{"formula": "HNEt2 adsorbed on bare monoclinic HfO2(-111)", "case": "molecularly adsorbed at 0.76 per nm²", "xc": "r2SCAN+rVV10", "length of the shortest adsorbate-to-surface N-Hf bond [Å]": 2.36, "largest change in C–N bond distance upon adsorption [Å]": 0.034, "largest change in C–H bond distance upon adsorption [Å]": -0.014}